* nickel (Fm-3m, cubic), step along [010] on the (100) surface, unreconstructed, one layer high: LDA on rescaled PBEsol geometries (remark: not checked against measurements; not resolved from the numerical error) step-step repulsion coefficient A (in an energy per length of A/w² for terraces of width w) 42 meV Å